Calculated properties

| crystal | symmetry | functional | result |
|---|---|---|---|
| titanium gallium nitride (Ti$_{2}$Ga$_{2}$N) | #12 | r2SCAN meta-GGA | volume 14 Å³ per atom |
| MoOF | #31 | r2SCAN+U | magnetic moment 0.0 μB per atom |